Computed values

GaN with dual cation substitution by Sr (8.33%) and Ti (8.33%) in the layered-hexagonal (h-BN-type) phase, layers held planar, zero stress, one Ga$_{40}$Sr$_4$Ti$_4$N$_{48}$ special quasirandom structure (SQS)
functional: r²SCAN+rVV10
remark: not checked against measurements
cell parameter a: 3.399 Å
c lattice parameter: 4.681 Å

low-density a-InGaZnO$_4$ model with ρ = 5.24 g·cm⁻³, In atom (bonded to 4 O; 3.59 Å from the defect) at an O vacancy holding one H (charge -1; as H on metal; the missing O was bonded to 2 In, 1 Ga and 1 Zn; nearest metals Zn at 1.8 Å, Ga at 1.9 Å, In at 2.0 Å, In at 2.6 Å and In at 3.8 Å)
functional: DFT-r2SCAN
remark: not checked against measurements; a learned potential made the glass; it may ionize in a larger cell; metals trap two of the electrons, and in HSE06 such forms are almost never as stable as charge +1; without the cell's charged background, about 0.2 eV higher per unit of positive charge; with the core hole its sign may differ
initial-state chemical shift of the In 1s binding energy from its mean in the defect-free film: -0.14 eV
In 1s binding energy shift in the initial-state approximation, relative to the same atom without the defect: -0.16 eV

Pca2₁ ZrO$_2$ with 3.12% Sr on cation sites, compensated by vacancies on 1.56% of O sites, biaxially strained (-2%) (111) film, single Zr$_{31}$SrO$_{63}$ SQS, coherent polarization reversal by exchange of the polar and nonpolar spacer layers
functional: DFT-PBEsol
remark: the same calculation in r2SCAN+rVV10 missed its lab check; real films switch at far lower fields
intrinsic E$_c$ from the steepest slope of the path (forward): 7.0 MV/cm
intrinsic coercive field from the maximum slope of the switching path, backward: 4.3 MV/cm

the gas-phase dissociative ionization e⁻ + GeMeI → GeI⁺ + CH3 + 2 e⁻
functional: r²SCAN-D4//ωB97X-D3(BJ)
remark: not checked against measurements
thermodynamic threshold (T = 0 K): 9.71 eV

In-Ga-Zn oxide (amorphous, 4:2:3 metal atomic ratio), O atom (bonded to 1 In, 1 Ga and 2 Zn at 1.90 to 2.14 Å), melt-quench model no. 3, without defects
functional: DFT-r2SCAN
remark: such values missed their lab check; a learned potential made the glass
C_Q(¹⁷O): 1.45 MHz
quadrupolar asymmetry: 0.23

Si–Si bond cleavage in the silicon cluster model Si(SiH$_3$)(OH)$_2$-SiH$_3$ by HF with HCl in aqueous solution, explicit solvation by 3 extra waters, 1 molar etchant in preassociated form, associative channel
functional: LC-ωPBE-D3(BJ)/SMD//B3LYP-D4
remark: this method missed its lab check
free energy of the pre-reaction complex with respect to the isolated reactants at 25 °C: 20.1 kJ/mol
free energy of TS1 (Si–F formation with H transfer) relative to the isolated reactants at 25 °C: 72.5 kJ/mol
free energy of the adduct intermediate relative to the isolated reactants at 25 °C: 72.2 kJ/mol
free energy of the second transition state (Si–Si bond breaking, 2 hydrogen transfers) with respect to the isolated reactants at 25 °C: 107.9 kJ/mol
relative Gibbs energy of the post-reaction complex (25 °C, separated reactants as zero): -96.9 kJ/mol

the reaction NH3* → NH2* + H* on Ru(10-15) precovered with 8.9 O per nm², 1.35 nm² cell
functional: rev-vdW-DF2
remark: not checked against measurements; the layer rearranges into a higher form than its reference, and a lower one may exist; the search may have missed a lower arrangement of the layer
surface reaction energy ΔE, each adsorbate in its own cell: 0.65 eV

Sr-Pt-In compound SrPtIn$_2$ (Cmcm), r²SCAN geometry, a < c < b setting
functional: HSE06 + Boltzmann transport with a constant relaxation time
remark: the same calculation in r2SCAN missed its lab check on Hall coefficients for a constant mean free path
ordinary Hall coefficient for B ∥ a and ω$_{cτ}$ ≪ 1 at 295 K (R$_H$ < 0 for electrons): -4.29 ×10⁻¹⁰ m³/C
low-field Hall coefficient R$_0$ for H ∥ b at T = 295 K: 2.12 ×10⁻¹⁰ m³/C
ordinary part of the weak-field Hall coefficient at 295 K for H//c (R$_H$ < 0 if electron-like): 0.216 ×10⁻¹⁰ m³/C
295 K ordinary Hall coeff. (low field, avg. over directions, − for electrons, + for holes): -0.651 ×10⁻¹⁰ m³/C